Calculated properties

With DFT (r2SCAN), we obtain for cadmium at the calcium position in tetragonal Ca1 Mg1 Y2 in P4mm (1-in-8 replacement) a substitution energy E<sub>sub</sub> of -0.38 eV. Calculations on tetragonal Fe1 Ga4 In1 in I4/mcm with PBEsol+DMFT yield a calculated bandgap energy of 0.00 eV. Calculations on a monoclinic O3 Si1 V1(001) slab in C2/c (slab thickness = 9.9 Å) with optPBE-vdW (remark: not the ground state) yield a calculated bandgap energy of 0.00 eV. Calculations on a neutral tellurium vacancy (site 2 of 4) in triclinic In1 S1 Sb1 Te2 in P1 (30-site supercell, all Δμ = 0 relative to the elemental phases) with PET-OMat-S+D3(BJ) (machine-learned potential) yield a ΔE<sub>f</sub> of 0.99 eV. Calculations on strontium at the europium position in tetragonal Al4 Eu1 Ir1 Si2 in P4/mmm (1-in-4 replacement) with DFT (r2SCAN) yield a substitution energy E<sub>sub</sub> of 0.46 eV. Calculations on Fe2Si8As3P5 in P1 with hybrid DFT (HSE06) yield a median photon energy hν for optical transitions of 4.788 eV. Calculations on the (110) surface of Ti2CrRh in P4/mmm (8.5 Å film) with DFT (r2SCAN) yield a D(E) averaged from about 0.2 eV below to about 0.2 eV above E<sub>F</sub> of 0.801 states/eV per atom, an electron spin polarization in an energy window around E<sub>F</sub> of -55.26 % and a highest spin magnetic moment among all atomic sites of 3.218 μB. With DFT (PBEsol), we obtain for an α-lithium azide(010) slab (slab thickness = 6.6 Å) an electron affinity χ of 2.00 eV. With RS-DDH, we obtain for rhenium at the silicon position (site 1 of 2) in monoclinic SiO<sub>2</sub> (silicon(IV) oxide) in C2/c (1-in-18 replacement) (remark: doubtful) a calculated widest DOS gap near the Fermi level E<sub>F</sub> of 5.159 eV. Measurements on undoped SiO2 (phase not stated) find a band gap of 9.0 eV (300 K). With DFT (PBEsol), we obtain for a rhombohedral Cd1 Mg1 Te4 Zn2(11-20) slab in R3m (slab thickness = 11.0 Å) an electron affinity χ of 3.63 eV. With MACE-MPA-0 (machine-learned potential), we obtain for copper at the silicon position in orthorhombic Hf1 Pt1 Si1 in Pnma (1-in-8 replacement) a substitution energy E<sub>sub</sub> of 1.24 eV. With DFT (LDA), we obtain for tin at the germanium position (site 2 of 2) in orthorhombic Ge2 La5 Te1 in Fmmm (1-in-8 replacement) (remark: doubtful: it includes the strain energy of another functional's geometry) a substitution energy E<sub>sub</sub> of 0.26 eV. With DFT (r2SCAN), we obtain for the (100) surface of VIr8 in I4/mmm (8.1 Å film) a D(E) averaged from about 0.2 eV below to about 0.2 eV above E<sub>F</sub> of 0.967 states/eV per atom. Calculations on a neutral oxygen interstitial in monoclinic I4 K2 Na1 Tl1 in P2/m (32-site supercell, all Δμ = 0 relative to the elemental phases) with hybrid DFT (HSE06) (remark: doubtful: it includes the strain energy of another functional's geometry) yield a ΔE<sub>f</sub> of 0.44 eV. Calculations on tin at the phosphorus position in skutterudite iridium triphosphide in Im-3 (1-in-24 replacement) with DFT (PBEsol) yield a substitution energy E<sub>sub</sub> of 1.94 eV. With hybrid DFT (HSE06), we obtain for triclinic Ga4 Li4 S4 Se3 Te1 in P1 an E<sub>mix</sub> (ref. LiGaSTe and LiGaSSe, both Cc) of 4.978 meV per atom.